DFT results

Compound	Case	Method	Remark	non-dissociative adsorption energy (negative if bound) [eV]
wurtzite CoO(0001) with 5.7 bridging OH per nm² (a model of cobalt's native oxide)	tricarbonyl(cycloheptatriene)molybdenum adsorbed, 1.40 nm² cell	r2SCAN+rVV10	not checked against measurements; includes a rearrangement of the surface; the adsorbed molecule has a nearly broken bond	-1.33